According to SevenNet-l3i5 (machine-learned potential), hafnium zirconium tin nitride (Hf4ZrSnN8) (space group Amm2, #38) ([010] axis strained uniaxially by +1.2%) has a volume of 12.3 Å³/atom.